α-Sn by SCAN -> N(E) within ~0.2 eV of EF 0.073 states/eV per atom